| formula | symmetry | experimental value | theory | remark | result |
|---|---|---|---|---|---|
| Sc2CuAl3 | #156 | - | r2SCAN meta-GGA | - | formation energy -0.46 eV/atom |
| LiNbRuPb | #216 | - | BEEF-vdW | - | computed band gap 0.53 eV |
| NiC | #63 | - | SCAN | - | density of states within about 0.4 eV of the Fermi level 0.509 states/eV per atom |
| CaO2 | #139 | formation enthalpy -157.5 kcal/mol (CaC2 type, 298 K) | r2SCAN meta-GGA | doubtful: two programs disagree under PBEsol | formation energy -2.12 eV/atom |